First-principles data

potassium magnesium orthovanadate (KMgVO4) (R-3)
functional: DFT (r2SCAN)
potassium 3p occupation number per atom: 6.0
VBM-referenced center of mass of the occupied K 3p partial DOS: -11.25 eV
vanadium 3d occupation number per atom: 2.9
VBM-referenced center of mass of the occupied V 3d partial DOS: -2.70 eV
oxygen 2p occupation number per atom: 5.0
VBM-referenced center of mass of the occupied O 2p partial DOS: -1.67 eV

TiSrGeO5 (C2/c)
functional: DFT (r2SCAN)
oxygen 2p occupation number per atom: 5.0
VBM-referenced center of mass of the occupied O 2p partial DOS: -2.03 eV

RhPS4 (P-1)
functional: r2SCAN+rVV10
rhodium 4d occupation number per atom: 7.9
VBM-referenced center of mass of the occupied Rh 4d partial DOS: -2.42 eV
phosphorus 3p occupation number per atom: 2.8
sulfur 3p occupation number per atom: 4.4
VBM-referenced center of mass of the occupied S 3p partial DOS: -3.26 eV

CuAuIn (Imma)
functional: DFT (r2SCAN)
copper 3d occupation number per atom: 9.8
occupied Cu 3d band centre relative to EF: -2.70 eV
gold 5d occupation number per atom: 9.7
occupied Au 5d band centre relative to EF: -5.06 eV
indium 5s occupation number per atom: 1.3
occupied In 5s band centre relative to EF: -5.39 eV

AgCuPtO4 (Imma)
functional: r2SCAN+U
oxygen 2p occupation number per atom: 4.9
occupied O 2p band centre relative to EF: -4.01 eV

aluminum vanadium oxide (AlV3O6) (C2)
functional: r2SCAN+U
aluminum 3p occupation number per atom: 0.6
VBM-referenced center of mass of the occupied Al 3p partial DOS: -6.49 eV
vanadium 3d occupation number per atom: 3.2
VBM-referenced center of mass of the occupied V 3d partial DOS: -2.88 eV
oxygen 2p occupation number per atom: 5.0
VBM-referenced center of mass of the occupied O 2p partial DOS: -5.08 eV

palladium germanide (Pd5Ge) (C2/m)
functional: DFT (r2SCAN)
palladium 4d occupation number per atom: 9.3
occupied Pd 4d band centre relative to EF: -2.66 eV
germanium 4s occupation number per atom: 1.4
occupied Ge 4s band centre relative to EF: -9.46 eV
germanium 4p occupation number per atom: 2.6
occupied Ge 4p band centre relative to EF: -4.39 eV

Pd3Bi2As2 (P21/c)
functional: DFT (r2SCAN)
arsenic 4s occupation number per atom: 1.7
occupied As 4s band centre relative to EF: -11.27 eV
arsenic 4p occupation number per atom: 3.4
occupied As 4p band centre relative to EF: -3.62 eV

LaNi4Sn12 intermetallic (Im-3)
functional: DFT (r2SCAN)
lanthanum 5d occupation number per atom: 2.3
occupied La 5d band centre relative to EF: -2.55 eV
lanthanum 4f occupation number per atom: 0.2
occupied La 4f band centre relative to EF: -1.29 eV
nickel 3d occupation number per atom: 8.9
occupied Ni 3d band centre relative to EF: -2.09 eV

Pd4PtAu3 intermetallic (I4/mmm)
functional: DFT (r2SCAN)
palladium 4d occupation number per atom: 9.3
occupied Pd 4d band centre relative to EF: -2.26 eV
platinum 5d occupation number per atom: 9.0
occupied Pt 5d band centre relative to EF: -2.67 eV
gold 5d occupation number per atom: 9.7
occupied Au 5d band centre relative to EF: -4.04 eV

strontium iridium gallium silicide (Sr2Ir2GaSi) (P4mm)
functional: DFT (r2SCAN)
iridium 5d occupation number per atom: 8.2
occupied Ir 5d band centre relative to EF: -3.13 eV
gallium 4s occupation number per atom: 1.4
occupied Ga 4s band centre relative to EF: -6.78 eV
gallium 4p occupation number per atom: 2.7
occupied Ga 4p band centre relative to EF: -2.72 eV

Y2Ga8Al (P4/mmm)
functional: DFT (r2SCAN)
yttrium 4d occupation number per atom: 2.4
occupied Y 4d band centre relative to EF: -2.93 eV
gallium 4s occupation number per atom: 1.1
occupied Ga 4s band centre relative to EF: -6.06 eV
gallium 4p occupation number per atom: 1.9
occupied Ga 4p band centre relative to EF: -3.49 eV